Ca2YPt (space group Pnma) / GGA-PBE / net spin moment 0.00 Bohr magnetons per atom
Rb2ThB6O12 (space group R-3) / r2SCAN+rVV10 / net spin moment 0.00 Bohr magnetons per atom
Bi3O2Cl5 (space group P-1) / HSE06+D3 / net spin moment 0.00 Bohr magnetons per atom
Cs7BiTe (space group Amm2) / rev-vdW-DF2 / net spin moment 0.00 Bohr magnetons per atom
LaRhSi (space group P2_13) / r2SCAN+rVV10 / net spin moment 0.00 Bohr magnetons per atom
SnS2 (space group P63/mmc) / r2SCAN+rVV10 / net spin moment 0.00 Bohr magnetons per atom
Sc3AlO6 (space group R-3) / r²SCAN / net spin moment 0.00 Bohr magnetons per atom
Bi2ScO4Cl (space group P4/mmm) / r²SCAN / net spin moment 0.00 Bohr magnetons per atom
BeAu2I4 (space group I4_1/a) / r2SCAN+rVV10 / net spin moment 0.00 Bohr magnetons per atom
Cs2Lu6In9 (space group Cmmm) / GGA-PBE / net spin moment 0.00 Bohr magnetons per atom
Ti3N2S (space group P4/nmm) / r²SCAN / net spin moment 0.00 Bohr magnetons per atom
CeAc2O4S (space group R-3m) / r2SCAN+U / net spin moment 0.00 Bohr magnetons per atom
Zr3Al5Sb2 (space group Cmmm) / r²SCAN / net spin moment 0.00 Bohr magnetons per atom
delafossite AgRhO2 (space group R-3m) / r²SCAN / net spin moment 0.00 Bohr magnetons per atom
Rb2Pt3Tl4Pb (space group P6/mmm) / r²SCAN / net spin moment 0.00 Bohr magnetons per atom
Ir2ZnB2 (space group I4/mmm) / GGA-PBE / net spin moment 0.00 Bohr magnetons per atom
beryllium hydroxide (space group P2_12_12_1) / r2SCAN+rVV10 / net spin moment 0.00 Bohr magnetons per atom
NdNiRuAs2 (space group P4/nmm) / r²SCAN (remark: 4f moments left out) / net spin moment 0.00 Bohr magnetons per atom
Mg2Ga (space group I4/mcm) / r²SCAN / net spin moment 0.00 Bohr magnetons per atom
LaNi2Si2 (space group I4/mmm) / r2SCAN+rVV10 / net spin moment 0.00 Bohr magnetons per atom
Ho3Pt3In3H (space group P-6) / r²SCAN (remark: 4f moments left out) / net spin moment 0.00 Bohr magnetons per atom
LiRh6As4 (space group P-6m2) / r²SCAN / net spin moment 0.00 Bohr magnetons per atom
TaGeSb (space group P4/nmm) / r²SCAN / net spin moment 0.00 Bohr magnetons per atom
YRhSb (space group F-43m) / r²SCAN / net spin moment 0.00 Bohr magnetons per atom
W6Mo2ReGa (space group P4/nmm) / r²SCAN / net spin moment 0.00 Bohr magnetons per atom
copper(I) telluride (space group Fm-3m) / HSE06+D3 / net spin moment 0.00 Bohr magnetons per atom
BaPt (space group P-6m2) / GGA-PBE / net spin moment 0.00 Bohr magnetons per atom
Np2GeSe (space group R-3m) / r²SCAN / net spin moment 0.00 Bohr magnetons per atom
TlSmSe2 (space group R-3m) / r2SCAN+rVV10 (remark: 4f moments left out) / net spin moment 0.00 Bohr magnetons per atom
Na2GeTeO6 (space group R3) / r²SCAN / net spin moment 0.00 Bohr magnetons per atom
LaRh (space group P6_3/mmc) / GGA-PBE / net spin moment 0.00 Bohr magnetons per atom
Eu2Cu3P4 (space group P-4m2) / r²SCAN (remark: the magnetic order is undecided) / net spin moment 1.51 Bohr magnetons per atom